tetragonal Y3Pd12Ga in P4/mmm by r2SCAN => density of states at the Fermi level 0.57 per eV per atom
tetragonal MoNi2Pd in P4/mmm by r2SCAN => density of states at the Fermi level 0.94 per eV per atom
orthorhombic ScMg5Pd2 in Immm by r2SCAN => density of states at the Fermi level 0.50 per eV per atom
Cu2Sn3 in P63/mmc by r2SCAN => density of states at the Fermi level 0.39 per eV per atom
Sr3PtSn2 in Pnma by r2SCAN => density of states at the Fermi level 0.73 per eV per atom
tetragonal ScZrIn6 in P4/mmm by r2SCAN => density of states at the Fermi level 0.35 per eV per atom
Ti3Co2In3 in P-62m by r2SCAN => density of states at the Fermi level 0.50 per eV per atom
orthorhombic ScCo6Ga5 in Cmmm by r2SCAN => density of states at the Fermi level 0.30 per eV per atom
orthorhombic Pd4PtZn3 in Pmmm by r2SCAN => density of states at the Fermi level 0.30 per eV per atom
hexagonal Y4P3Te in P63/mmc by r2SCAN => density of states at the Fermi level 0.19 per eV per atom
orthorhombic TiFe6Ga in Cmmm by r2SCAN => density of states at the Fermi level 0.40 per eV per atom
tetragonal Zr4CoBi2 in I4/mcm by r2SCAN => density of states at the Fermi level 0.46 per eV per atom
FeZn15 in P-6m2 by r2SCAN => density of states at the Fermi level 0.26 per eV per atom
rhombohedral SrCu2Ga in R-3m by r2SCAN => density of states at the Fermi level 0.45 per eV per atom
orthorhombic Zr3FeAu in Fmmm by r2SCAN => density of states at the Fermi level 0.89 per eV per atom
monoclinic Ag5Sb in C2/m by r2SCAN => density of states at the Fermi level 0.31 per eV per atom
hexagonal YNiIn in P-62m by r2SCAN => density of states at the Fermi level 0.88 per eV per atom
tetragonal LaNiIn5 in P4/mmm by r2SCAN => density of states at the Fermi level 0.48 per eV per atom
trigonal Hf2Rh3In in P-3m1 by r2SCAN => density of states at the Fermi level 0.75 per eV per atom
tetragonal La2NiRh4P3 in P-4m2 by r2SCAN => density of states at the Fermi level 0.64 per eV per atom
tetragonal Sc3TaRh4 in P4/mmm by r2SCAN => density of states at the Fermi level 0.58 per eV per atom
rhombohedral Sc4Rh2Ag in R-3m by r2SCAN => density of states at the Fermi level 0.59 per eV per atom
tetragonal Ti2RhPdCu2Al2 in P-4m2 by r2SCAN => density of states at the Fermi level 0.64 per eV per atom
orthorhombic Sr2PdSb3 in Pmm2 by r2SCAN+rVV10 => density of states at the Fermi level 0.32 per eV per atom